DFT results

Crystal & Space group & Functional & Formation energy per atom [eV per atom] & expt. \\
\hline
Pd4InAs3 & Imm2 & r²SCAN & -0.39 & - \\
LaN2 & C2/c & r²SCAN+rVV10 & -1.13 & - \\
Mn2AlCr3S8 & R-3m & r²SCAN & -1.15 & - \\
Ba3Al3N5 & P-1 & r²SCAN & -1.17 & - \\
Fe2Co2Ge & R-3m & r²SCAN & -0.13 & - \\
NbAu & P4/nmm & r²SCAN & -0.12 & - \\
SrLa2Y2O7 & Cmcm & HSE06 & -3.41 & - \\
Ti5In2Sb & Fmmm & r²SCAN+rVV10 & -0.36 & - \\
MnFeGa & P3m1 & r²SCAN & -0.15 & - \\
D03 Fe3Si & - & r²SCAN & -0.20 & formation enthalpy = -93.8 kJ/mol, or -0.243 eV/atom (298 K) \\
Fe5Si3 & P63/mcm & r²SCAN & -0.24 & formation enthalpy = -245 kJ/mol, or -0.317 eV/atom (298 K) \\
PbPr2Si2S8 & Cc & r²SCAN & -1.44 & - \\
Zr3WN4 & Pm-3m & r²SCAN & -1.39 & - \\
Mg2RuO4 & P4122 & r²SCAN & -2.17 & - \\
Ba2FeO3Br & P4/nmm & r²SCAN+U+rVV10 & -2.52 & - \\
quartz-type BPO4 & P3121 & r²SCAN+rVV10 & -2.50 & - \\